AlAs (No. 216), carbon replacing arsenic at the intrinsic stacking fault on the (111) plane, charge -1 | PBEsol on r²SCAN geometries (remark: not checked against measurements) | segregation energy (on the site nearest the fault plane, negative if bound, from the side of the polar fault on which the guest's energy is lower): 0.037 eV | segregation energy (on the lowest site near the fault, negative if bound, from the side of the polar fault on which the guest's energy is lower): 0.015 eV